Simulation summary

K₂TeBr₄I₂ (C2/m), (010)-plane biaxial strain: -2% by r2SCAN meta-GGA => hole mass (harmonic mean over directions) 1.056 m_e, energy relative to the unstrained cell 2.194 meV/atom, mean in-plane stress, positive in tension -0.439 GPa